DFT results

rutile-type TiO2 with 2 substitutional Al on the Ti sublattice and 1 vacancy on the O sublattice per 8-formula-unit cell, epitaxial (001) film at a biaxial strain of +2%, most stable of the arrangements tested, Cm phase, in the ideal rutile frame with a ≤ b / PBEsol on r2SCAN+rVV10 geometries (remark: not checked against measurements) / mean Born effective charge Z*aa of Al: 3.44 e / mean Born charge of aluminum in the b direction: 3.44 e / avg. Al Born effective charge (BEC, cc component): 3.53 e / mean Born effective charge Z*aa of Ti: 4.97 e / mean Born charge of titanium in the b direction: 4.97 e / avg. Ti Born effective charge (BEC, cc component): 6.36 e
H2O on the (001) face of fluorinated monoclinic HfO2 with 7.6 bridging F/nm², molecularly adsorbed at 0.95 per nm² / RPA+rSE@PBEsol//r2SCAN+rVV10 (remark: not checked against measurements; one of several forms of this termination; the surface is metastable, as it has a lower form) / electronic adsorption energy ΔE_ads, exothermic negative: -1.34 eV
dissociation of adsorbed SiCl3I into SiCl3* and I* on Si-terminated NbSi2(10-12) / r2SCAN+rVV10//rev-vdW-DF2 (remark: not checked against measurements) / reaction energy E_rxn, non-interacting separate adsorbates: -1.39 eV
gas-phase ion-pair formation e⁻ + TaCl3(OiPr) → TaCl3⁻ + OiPr⁺ (rearranged) + e⁻ / ωB97M-V//ωB97X-D3(BJ) (remark: not checked against measurements; a ground state's spin is unsure) / 0 K thermochemical threshold energy: 8.84 eV
S substituting for Ni at the coincidence interface of Pnma NiSi(010) with two sheets of graphene, interfacial area of 1.13 nm² per solute, 4:21 surface-cell matching, rotated 12.6°, strains of 2.4% and 1% applied to the graphene / RPBE+D4 (remark: not checked against measurements; an idealized interface, with no sites tried inside the graphene; the solute relaxes over 1 Å off that site) / solute segregation energy to the energetically preferred site from a substitutional site in bulk NiSi (negative if bound): -4.38 eV
α-Al2O3 (0001) (hydroxylated, bridging OH: 15.3 nm⁻²), Ta atom (bonded to 5 F, and to O of the surface) of intact adsorbed TaF5, surface coverage 0.73 nm⁻² / r2SCAN ΔSCF on r2SCAN+rVV10 geometries (remark: not checked against measurements; a bond of the surface opens; less sure, as electrons probably drifted into a level that the hole pulls down; less sure for a transition metal in a compound) / XPS chemical shift of Ta 4f7/2 vs. Ta bonded to 5 F in TaF5(g): -3.23 eV / final-state contribution to the Ta 4f7/2 core-level shift relative to Ta bonded to 5 F in gas-phase TaF5: -1.66 eV
low-density a-InGaZnO4 model with ρ = 5.53 g·cm⁻³, Zn atom (neighbours O at 1.92, 1.92, 1.92 and 2.27 Å; nearest metal Ga at 3.09 Å; 2.8 Å from the defect) at interstitial H (charge +1; as a hydroxyl; nearest metals In at 2.6 Å, In at 2.6 Å, Zn at 2.8 Å, Ga at 3.0 Å and Ga at 3.0 Å) / r2SCAN ΔSCF (remark: not checked against measurements; a learned potential made the glass; without the cell's charged background, about 0.2 eV higher per unit of positive charge) / Zn 2p XPS binding energy shift vs. the mean over Zn atoms in the defect-free film: 0.41 eV
bare Mo(110) slab, reaction C2H5S* + H2 → EtSH + H* at a full inhibitor layer of ethanethiol (bound by EtSH → C2H5S* + ½ H2; 5.9 per nm²), A = 1.54 nm² per cell / rev-vdW-DF2//r2SCAN+rVV10 (remark: r2SCAN+rVV10 missed its lab check on layers' densities and losses) / energy of the adsorbed products relative to the separated reactants: 0.77 eV / overall reaction energy, separated reactants to separated products: 1.50 eV / by-product desorption energy: 0.73 eV